| crystal | space group | functional | remark | heat of formation [eV atom⁻¹] |
|---|---|---|---|---|
| Ta4SiSe8 | #216 | DFT (LDA) | doubtful: it includes the strain energy of another functional's geometry | -0.64 |
| MgZrPd2 | P4/mmm | DFT-r2SCAN | - | -0.67 |
| ordered Mg0.75Zn0.25S0.75Te0.25 | #6 | DFT-PBEsol | - | -1.13 |
| Sr4CuAg3Zn2 | Cm | DFT-PBEsol | - | -0.20 |
| ordered In0.6Al0.1Ga0.3P | #5 | DFT (LDA) | doubtful: it includes the strain energy of another functional's geometry | -0.29 |
| Hf6CrSnPb | P-6 | PET-OMat-S (machine-learned potential) | - | -0.16 |
| MgPb3S2Se2 | #166 | DFT-PBEsol | - | -0.72 |
| Hf2MnB2 | #127 | SevenNet-l3i5 (machine-learned potential) | - | -0.63 |